We ran r2SCAN on Tl2BaO4 (Pnma) and found that its ΔHf is -1.44 eV per atom.
When KCo2F7 (I4/mmm) is calculated with r2SCAN+U, the ΔHf is -2.31 eV per atom.
We ran r2SCAN on Li2Mn4CdAs4 (Pmm2) and found that its ΔHf is -0.54 eV per atom.
When Ga2Se2S (Imm2) is calculated with r2SCAN+D4, the ΔHf is -0.73 eV per atom.
When Pt2CuAl (Pmmn) is calculated with r2SCAN, the ΔHf is -0.72 eV per atom.
When Ti6Bi2N (P-3m1) is calculated with r2SCAN, the ΔHf is -0.59 eV per atom.
When Li2CdTi3O8 (R-3m) is calculated with r2SCAN, the ΔHf is -2.78 eV per atom.
When Zn2MoO4 (Imm2) is calculated with r2SCAN+D4, the ΔHf is -1.83 eV per atom.
When BaH(BH4) (Pmmn) is calculated with r2SCAN, the ΔHf is -0.52 eV per atom.
We ran r2SCAN+rVV10 on Mn2SeS (Cmc21) and found that its ΔHf is -0.93 eV per atom.
When RbBaAlF6 (F-43m) is calculated with r2SCAN+rVV10, the ΔHf is -3.90 eV per atom.
We ran r2SCAN+U+rVV10 on CuFeCl6 (P-1) and found that its ΔHf is -0.70 eV per atom.